DFT results

With GGA-PBEsol, we obtain for Mg3Hg3S4Se2 in P4mm, no. 99 a min. optical phonon freq. at Γ (imag. as negative) of 27.98 cm⁻¹.
With DD-RSH-CAM, we obtain for aluminum niobate in F-43m, no. 216 a computed electronic band gap of 9.53 eV.
With r²SCAN, we obtain for Cd2Zn2Se3Te in Cm, no. 8 an electron band mass of 0.10 mₑ.
With MACE-MPA-0 (machine-learned potential), we obtain for YNb3Al8 in R3m, no. 160 an isotropic shear modulus μ (Hill approximation) of 83.46 GPa, a Young's modulus E in the Hill approximation of 210.7 GPa, an elastic constant C11 of 261.9 GPa, an elastic constant C12 of 96.61 GPa, an elastic constant C13 of 88.73 GPa and an elastic constant C33 of 257.3 GPa.